Calculated properties

Calculations on Ir(100): cyclo[CH(O)CHCHCH₂CHCH]* → cyclo[CH(O)CHCHCHCHCH]* + H* with optB88-vdW//rev-vdW-DF2 (remark: not checked against measurements) yield a surface reaction energy ΔE, each adsorbate in its own cell of -0.24 eV.
With rev-vdW-DF2, we obtain for the reaction cyclo[CCCHCHCHCH]* + O* → cyclo[CCCCHCHCH]* + OH* on Rh(100) (remark: not checked against measurements) a surface reaction energy ΔE, each adsorbate in its own cell of 1.15 eV.